Task: estimate the r2SCAN+rVV10//rev-vdW-DF2 result for the dissociation of adsorbed C2H4 into adsorbed CH2CH and H on Rh(111) (remark: the same calculation in rev-vdW-DF2 missed its lab check; the slab's lower magnetic state isn't used).
Answer: activation energy from the adsorbed reactant 0.44 eV and apparent activation energy relative to the gas-phase reactant -1.05 eV

Task: estimate the rev-vdW-DF2 result for the dissociation of adsorbed CH3NH2 into adsorbed CH3NH and H on Ru(10-15) (remark: this method missed its lab check).
Answer: activation energy from the adsorbed reactant 0.85 eV and apparent activation energy relative to the gas-phase reactant -0.71 eV

Task: estimate the optB88-vdW//rev-vdW-DF2 result for the dissociation of adsorbed Al(CH3)2Br into adsorbed Al(CH3)2 and Br on Mo(321) (remark: the same calculation in rev-vdW-DF2 missed its lab check; the barrier may be too low, as DFT didn't follow the whole path).
Answer: activation energy from the adsorbed reactant 0.15 eV and apparent activation energy relative to the gas-phase reactant -2.64 eV

Q: What does optB88-vdW//rev-vdW-DF2 give for H loss from cyclo[CH2CH2CH2CH2CH]* to the surface, giving cyclo[CH2CH2CH2CHCH]* + H*, on Ir(211) (remark: the same calculation in rev-vdW-DF2 missed its lab check)?
A: The activation energy from the adsorbed reactant is 0.04 eV.

Task: estimate the optB88-vdW//rev-vdW-DF2 result for the reaction Ti(NH3)I2* → Ti(NH2)I2* + H* on N/Ti-terminated TiN(100) (remark: the same calculation in rev-vdW-DF2 missed its lab check).
Answer: activation energy from the adsorbed reactant 0.59 eV

Task: estimate the rev-vdW-DF2 result for the elementary step CH3CCHCCH* → CH3CCHC* + CH* on NiSi(111) with mixed Ni/Si termination (remark: this method missed its lab check).
Answer: activation energy from the adsorbed reactant 1.70 eV

Task: estimate the r2SCAN+rVV10//rev-vdW-DF2 result for the dissociation of adsorbed CH3N(C)CH2CNCH2 into adsorbed CH3N(C)CH2CNCH and H on Co(0001) (remark: the same calculation in rev-vdW-DF2 missed its lab check; its magnetic state may differ from rev-vdW-DF2's).
Answer: activation energy from the adsorbed reactant 0.53 eV

Q: What does optB88-vdW//rev-vdW-DF2 give for the dissociation of adsorbed CH3NH into adsorbed CH2NH and H on the Co/Si-terminated CoSi2(110) surface (remark: the same calculation in rev-vdW-DF2 missed its lab check)?
A: The activation energy from the adsorbed reactant is 1.07 eV.

Q: What does RPBE//rev-vdW-DF2 give for SiClI2* → SiI2* + Cl* on the Si-terminated tetragonal MoSi2(112) surface (remark: the saddle is mainly another motion than the bond's breaking)?
A: The activation energy from the adsorbed reactant is 0.25 eV.

Task: estimate the RPBE//rev-vdW-DF2 result for SiI2CH3(a) → CH3(a) + SiI2(a) at the Si-terminated Mo3Si(110) surface.
Answer: activation energy from the adsorbed reactant 1.39 eV

Q: What does r2SCAN+rVV10//rev-vdW-DF2 give for the dissociation of adsorbed CH3NC(CH3)NCHO into adsorbed CH3NC(CH3)NCO and H on Cu(111) (remark: the same calculation in rev-vdW-DF2 missed its lab check)?
A: The activation energy from the adsorbed reactant is 1.25 eV.